| crystal | space group | system | functional | density of states within about 0.4 eV of the Fermi level [states/eV per atom] |
|---|---|---|---|---|
| Ta$_4$AuC$_3$ | P6$_3$/mmc, #194 | B$_{\mathrm{C}}$ defect (site 2 of 2), 5.56% B-doped | r²SCAN+D3(BJ)-ATM+SOC | 0.366 |